| Crystal | System | Method | Remark | Result |
|---|---|---|---|---|
| R3m phase of InGaZnO4 with tungsten impurities occupying 6.25% of the indium lattice sites (7.7×10²⁰ per cm³) | crystal with Ga and Zn in separate layers, periodic array of neutral dopants, at the undoped r2SCAN lattice, site symmetry 3m, no spin-orbit coupling | r2SCAN meta-GGA | not checked against measurements; dopant states pin the Fermi level, so the carrier count is an estimate | mean energy of the minority-spin W d level in the conduction band (above the valence band edge) 4.49 eV; bottom of the minority-spin W d level in the conduction band (above the valence band edge) 4.15 eV; top of the minority-spin W d level in the conduction band (above the valence band edge) 4.87 eV; occupancy of the minority-spin W d level in the conduction band 0.0 %; share on W of the minority-spin W d level in the conduction band 52 % |
| bare Si(100), with buckled dimers (p(2×2)) | C atom (bonded to 2 C and O) of intact adsorbed hexafluoroacetylacetone (enol), coverage 0.85 per nm² | r²SCAN ΔSCF on r²SCAN+rVV10 geometries | not checked against measurements; less sure, as electrons probably drifted into a level that the hole pulls down | C 1s ΔBE (ref. C in gas-phase hfacH, bonded to O and 2 C, bonds to non-H atoms 1.23, 1.43 and 1.54 Å) -2.76 eV; final-state (screening) part of the C 1s shift (relative to C bonded to O and 2 C in gaseous Hhfac, 1.23, 1.43 and 1.54 Å from its heavy neighbours) -2.03 eV |
| vacuum-separated Hf0.5Zr0.5O2 (010) slab containing 6 cation planes and constructed from the nonpolar orthorhombic structure (space group Pbcn) | indices defined for lattice constants 4.9, 5.7, 5.2 Å, hafnium and zirconium occupying alternate planes, double-sided adsorption with 2 H2O per side in a 26 Å² cell | r²SCAN+rVV10 | not checked against measurements; it may have no barrier to the lower form; sensitive to the arrangement of H; only metastable | cation interlayer relaxation Δd_1,2 vs. bulk (counted from the higher-E_vac surface) 1.4 %; cation interlayer relaxation Δd_2,3 vs. bulk (counted from the higher-E_vac surface) 0.6 %; cation interlayer relaxation Δd_3,4 vs. bulk (counted from the higher-E_vac surface) 0.3 %; cation interlayer relaxation Δd_4,5 vs. bulk (counted from the higher-E_vac surface) 0.5 %; cation interlayer relaxation Δd_5,6 vs. bulk (counted from the higher-E_vac surface) 1.1 % |
| the gas-phase dissociative ionization e⁻ + InCpCl2 → InCl2⁺ + Cp + 2 e⁻ | - | B2GP-PLYP-D3(BJ)//ωB97X-D3(BJ) | not checked against measurements | 0 K thermochemical threshold energy 10.44 eV |